{"compound": "molybdenum sulfide selenide", "space_group": "P3̄m1", "system": "Mo_S×, under +3.6% of biaxial strain in the (0001) plane (on the ordered crystal's own axes), 24-atom cell", "method": "rev-vdW-DF2", "net spin moment of the cell [μB]": 2.001, "largest spin moment on one atom [μB]": 1.188}
{"compound": "ordered Ge₀.₅Sn₀.₅Si₂N₄", "space_group": "P1", "system": "Al_Si (site 4 of 4), 1 in 8", "method": "DFT (PBEsol)", "net spin moment of the cell [μB]": 0.999, "largest spin moment on one atom [μB]": 0.102}
{"compound": "ordered W₀.₅Mo₀.₅Te₂", "space_group": "P3̄m1", "system": "Bi_Mo, 25% Bi", "method": "DFT-LDA", "remark": "doubtful", "net spin moment of the cell [μB]": 0.000, "largest spin moment on one atom [μB]": 0.000}
{"compound": "FeSi-type OsSi", "space_group": "P213", "system": "Co substituting for Os, 25% Co", "method": "r2SCAN meta-GGA", "net spin moment of the cell [μB]": 1, "largest spin moment on one atom [μB]": 1.159}
{"compound": "ordered Sn₀.₂Si₀.₈C", "space_group": "I4̄", "system": "B_C (next to 4 Si), 1 in 20", "method": "DFT (PBE)", "remark": "doubtful", "net spin moment of the cell [μB]": 0.000, "largest spin moment on one atom [μB]": 0.000}
{"compound": "ordered Sr₀.₅Ca₀.₅TiO₃", "space_group": "I4̄2m", "system": "Ti_Sr×, 40-atom cell", "method": "DFT (PBE)", "remark": "doubtful: the moment doesn't fit the electron count, so bands are partly filled on this k-mesh", "net spin moment of the cell [μB]": 1.507, "largest spin moment on one atom [μB]": 0.984}
{"compound": "CGa₂S", "space_group": "R3m", "system": "Va_Ga× (4-fold site), 28-atom cell", "method": "DFT-LDA", "remark": "doubtful: the moment doesn't fit the electron count, so bands are partly filled on this k-mesh", "net spin moment of the cell [μB]": 0.778, "largest spin moment on one atom [μB]": 0.213}
{"compound": "delta-gallium selenide", "system": "Si_Ga (site 1 of 4), 12.5% Si", "method": "DFT-LDA", "remark": "doubtful", "net spin moment of the cell [μB]": 0.001, "largest spin moment on one atom [μB]": 0.000}
{"compound": "monoclinic AlNbO4", "space_group": "C2/m", "system": "N substituting for O (site 2 of 4), 1 in 32", "method": "DFT (PBE)", "net spin moment of the cell [μB]": 1, "largest spin moment on one atom [μB]": 0.535}
{"compound": "GaAl2N3", "space_group": "P3m1", "system": "S substituting for N (site 5 of 6), 1 in 24", "method": "DFT (PBE)", "remark": "doubtful: the moment doesn't fit the electron count, so bands are partly filled on this k-mesh", "net spin moment of the cell [μB]": 0.875, "largest spin moment on one atom [μB]": 0.041}
{"compound": "ordered W₀.₅Mo₀.₅STe", "space_group": "P6̄m2", "system": "Va_S×, 24-atom cell", "method": "DFT-LDA", "net spin moment of the cell [μB]": 0.001, "largest spin moment on one atom [μB]": 0.000}
{"compound": "AlN₅Sc₃Y", "space_group": "Cm", "system": "Va_Sc× (site 1 of 3), 50-atom cell", "method": "DFT (PBEsol)", "net spin moment of the cell [μB]": 0.973, "largest spin moment on one atom [μB]": 0.188}
{"compound": "CdO₃Zn₂", "space_group": "R3", "system": "N_O (site 2 of 4), 4.17% N", "method": "DFT (PBEsol)", "remark": "doubtful: the k-mesh, or the interpolation on it, may be too coarse", "net spin moment of the cell [μB]": 0.500, "largest spin moment on one atom [μB]": 0.112}
{"compound": "AsIn₃P₂", "space_group": "P3m1", "system": "Cd_In (next to 3 As and 1 P), 1 in 12", "method": "PBE+D3(BJ)", "remark": "doubtful", "net spin moment of the cell [μB]": 0.210, "largest spin moment on one atom [μB]": 0.027}
{"compound": "ordered MoS₁.₅Se₀.₅", "space_group": "P3̄m1", "system": "Va_Mo× (next to 6 S), 36-atom cell", "method": "DFT-LDA", "remark": "doubtful: the moment doesn't fit the electron count, so bands are partly filled on this k-mesh", "net spin moment of the cell [μB]": 0.684, "largest spin moment on one atom [μB]": 0.077}
{"compound": "ordered Mg₀.₂Cd₀.₄Zn₀.₄S", "space_group": "R3m", "system": "P_S (site 2 of 5), 1 in 20", "method": "r2SCAN meta-GGA", "net spin moment of the cell [μB]": 0.932, "largest spin moment on one atom [μB]": 0.301}